Crystal  Symmetry  System  Functional  Computed energy gap between occupied and unoccupied states [eV]
C₃N  Cmmm  S dopant on a N site, 25% S  TASK  0.000